Ti₄Mo₃ [Cm], +2% equibiaxial strain in (010) by PET-MAD-S 1.6 (machine-learned potential) => strain-induced change in total energy 9.495 meV per atom, ⟨σ_∥⟩ (tension positive) 4.638 GPa
CdSn₅O₆, 2D form, in-plane ε_xx = ε_yy = -1.6% by r²SCAN => strain-induced change in total energy 4.328 meV per atom, mean in-plane stress (σ_xx + σ_yy)/2 (negative in compression) -1.033 N/m